Simulation summary

formula  space group  case  theory  remark  result
Mg2TiAu3  P4/mmm  -  PBEsol  -  density of states within about 0.2 eV of the Fermi energy 0.527 states/eV per atom; degree of spin polarisation around EF 16.18 %; largest on-site spin moment 0.632 μ_B
Rh₄FeSi₂  R3̄m, rhombohedral  (101̄1)-oriented surface, film thickness 3.5 Å  r2SCAN  -  density of states within about 0.2 eV of the Fermi energy 0.519 states/eV per atom; largest on-site spin moment 3.359 μ_B
MnFe2Ni  R-3m  (11-20) surface, 4.9 Å film  r2SCAN  -  density of states within about 0.2 eV of the Fermi energy 0.835 states/eV per atom; degree of spin polarisation around EF -51.09 %; largest on-site spin moment 4.129 μ_B
VNbC  C2/m, monoclinic  (010)-oriented surface, film thickness 4.5 Å  HISS  -  density of states within about 0.2 eV of the Fermi energy 0.388 states/eV per atom
Mg2Ga2Al3  C2/m  (010) surface, 10.1 Å film  r2SCAN  doubtful  density of states within about 0.2 eV of the Fermi energy 0.377 states/eV per atom
Ga₆Cu₈Ni  R3̄, rhombohedral  (101̄1)-oriented surface, film thickness 11.0 Å  r2SCAN  -  density of states within about 0.2 eV of the Fermi energy 0.335 states/eV per atom
Ge₂C  I4̄m2, tetragonal  -  r2SCAN  -  density of states within about 0.2 eV of the Fermi energy 0.027 states/eV per atom
SnRh₈  I4/mmm, tetragonal  (100)-oriented surface, film thickness 8.1 Å  optPBE-vdW  -  density of states within about 0.2 eV of the Fermi energy 1.794 states/eV per atom
GaZnSr  P6₃/mmc, hexagonal  (112̄0)-oriented surface, film thickness 6.8 Å  r2SCAN  doubtful  density of states within about 0.2 eV of the Fermi energy 0.725 states/eV per atom
TaTiSi  P4/nmm, tetragonal  -  MVS  -  density of states within about 0.2 eV of the Fermi energy 0.532 states/eV per atom
In₂AgCa₃  P4/mmm, tetragonal  (110)-oriented surface, film thickness 10.5 Å  r²SCAN+SOC  doubtful  density of states within about 0.2 eV of the Fermi energy 0.447 states/eV per atom
NiCo₃SiGe  Pmn2₁, orthorhombic  (100)-oriented surface, film thickness 7.4 Å  PBEsol  -  density of states within about 0.2 eV of the Fermi energy 1.025 states/eV per atom; degree of spin polarisation around EF -44.00 %; largest on-site spin moment 1.209 μ_B
ordered W₁.₅Mo₀.₅Cr  P4/mmm, tetragonal  (110)-oriented surface, film thickness 8.6 Å  PBEsol  -  density of states within about 0.2 eV of the Fermi energy 0.911 states/eV per atom
Mn₅WTa₄  P4/mmm, tetragonal  (110)-oriented surface, film thickness 8.5 Å  HSE06  -  density of states within about 0.2 eV of the Fermi energy 0.407 states/eV per atom
FeScSi  P4/nmm, tetragonal  (100)-oriented surface, film thickness 5.8 Å  PBEsol  -  density of states within about 0.2 eV of the Fermi energy 1.148 states/eV per atom
Ni₂NdGe₂  I4/mmm, tetragonal  (100)-oriented surface, film thickness 8.1 Å  PBEsol  -  density of states within about 0.2 eV of the Fermi energy 1.817 states/eV per atom; degree of spin polarisation around EF 69.50 %; largest on-site spin moment 3.406 μ_B
In₃Se₂  R3̄m, rhombohedral  (101̄1)-oriented surface, film thickness 3.5 Å  r²SCAN+D4  -  density of states within about 0.2 eV of the Fermi energy 0.433 states/eV per atom
AuPdLaGe₂  P4/nmm, tetragonal  (100)-oriented surface, film thickness 8.8 Å  BLYP  -  density of states within about 0.2 eV of the Fermi energy 0.674 states/eV per atom
Rh2Zn4GeSi  P-6m2  (11-20) surface, 6.1 Å film  optB88-vdW  doubtful: the cells may differ in a second way, such as a distortion that only some of them made, so their differences needn't come from the stated change  density of states within about 0.2 eV of the Fermi energy 0.468 states/eV per atom
Al₄Cr₃  I4/mmm, tetragonal  (100)-oriented surface, film thickness 4.5 Å  MVS  doubtful  density of states within about 0.2 eV of the Fermi energy 0.445 states/eV per atom; degree of spin polarisation around EF 9.69 %; largest on-site spin moment 3.939 μ_B
TiGa2  -  (001) film, about 12 Å thick  SG4  -  density of states within about 0.2 eV of the Fermi energy 0.419 states/eV per atom
ordered Hf₁.₅Ti₀.₅Pd  P4mm, tetragonal  (110)-oriented surface, film thickness 9.1 Å  HSEsol  -  density of states within about 0.2 eV of the Fermi energy 0.468 states/eV per atom
Zn₆RhY₂  P3̄m1, trigonal  -  SG4  -  density of states within about 0.2 eV of the Fermi energy 0.607 states/eV per atom
AlPd₈  I4/mmm, tetragonal  (001)-oriented surface, film thickness 3.9 Å  PBEsol  -  density of states within about 0.2 eV of the Fermi energy 1.394 states/eV per atom
Mo₂Ta₂CN  P3̄m1, trigonal  -  optB88-vdW  -  density of states within about 0.2 eV of the Fermi energy 0.548 states/eV per atom
ScAuAg  P4/mmm  -  HSE12s  -  density of states within about 0.2 eV of the Fermi energy 0.285 states/eV per atom
Al₂Cu₂Ni  Cm, monoclinic  (010)-oriented surface, film thickness 5.3 Å  HSE06  doubtful  density of states within about 0.2 eV of the Fermi energy 0.277 states/eV per atom
Al₇Ta₆  -  slab model of the (101̄1) surface, ca. 13 Å thick, outermost aluminum exchanged for gallium  PBEsol  -  density of states within about 0.2 eV of the Fermi energy 0.620 states/eV per atom
Fe3PtNi2  -  (110) film, about 7 Å thick (on the ordered crystal's own axes)  HISS  -  density of states within about 0.2 eV of the Fermi energy 0.283 states/eV per atom; degree of spin polarisation around EF -11.17 %; largest on-site spin moment 3.448 μ_B
SnZr₂  Pnma, orthorhombic  (100)-oriented surface, film thickness 8.9 Å  r²SCAN+SOC  -  density of states within about 0.2 eV of the Fermi energy 1.145 states/eV per atom
Sc5S2  C2/c  (001) surface, 15.5 Å film  r2SCAN  -  density of states within about 0.2 eV of the Fermi energy 1.032 states/eV per atom
SnPt₃  P6₃/mmc, hexagonal  (101̄0)-oriented surface, film thickness 9.8 Å  HSE06  -  density of states within about 0.2 eV of the Fermi energy 0.456 states/eV per atom